Computed values

With r²SCAN, we obtain for NbBO4 [I-4] a m* of holes parallel to the (001) plane of 2.8 m₀ and a hole effective mass along c of 3.3 m₀.
Calculations on K2Y2NpO6 [C2/m] with r²SCAN yield a hole effective mass along [010] of 12 m₀ and a m* of holes at 2° from the a-axis of 32 m₀.